Computed values

Formula & Space group & Case & Theory & Remark & Result \\
\hline
α-quartz silicon dioxide & P3$_{2}$21 & Zr–F complex (Zr$_\text{Si}$–F$_\text{i}$), charge 0, spin 1/2, about C1 symmetry, nucleus: F with 1 O at 2.05 Å, 1 Zr at 2.07 Å and 1 Si at 2.34 Å, part of the defect, 2.05 Å from the atom with the most spin & DD-PBE0 on HSE06 geometries & - & Fermi contact hyperfine constant for ¹⁹F 374 MHz; ¹⁹F axial hyperfine parameter (A∥ − a$_{iso}$)/2 380 MHz; Voronoi spin population of the atom 0.182 electrons \\
surface-hydroxylated m-HfO$_{2}$(001) (7.6 OH_br/nm²) & - & O atom (bonded to H and O; accepting an H bond from O, donating an H bond to O) of intact adsorbed H2O2, coverage 0.95 per nm² & PBEsol ΔSCF on r²SCAN+rVV10 geometries & its lab check passed, but had no case like this; less sure, as electrons probably drifted into a level that the hole pulls down & O 1s core ionization energy (relative to the vacuum level of the surface with no adsorbate, calibrated using one experimental peak) 538.41 eV; binding energy offset of the oxygen 1s photoemission peak from the substrate's own peak 3.01 eV \\